Ga2AlAs3 [P3m1], (11-20) surface, 8.0 Å film | DFT-r2SCAN | valence band maximum below the vacuum level: 5.37 eV
Ga2GeSe [#160], point defect Sn_Ga (next to 3 Ge and 1 Se), substituted fraction x = 1/32 | PBE+D3(BJ) | unit-cell edge length a: 4.135 angstrom | cell length c: 19.77 angstrom | mean distance between the dopant and its 4 nearest neighbours: 2.626 angstrom | change in cell volume per atom: 0.954 %